First-principles data

1. HfMoN2 (space group P3m1, trigonal): DFT-PBEsol density of states within about 0.4 eV of the Fermi energy 0.363 states/eV per atom
2. AuCuAl4 (space group Cccm), -2.4% uniaxial strain along [100]: DFT-PBEsol density of states within about 0.4 eV of the Fermi energy 0.337 states/eV per atom, strain energy E_s 5.145 meV atom⁻¹, uniaxial tensile stress (negative in compression) -4.981 GPa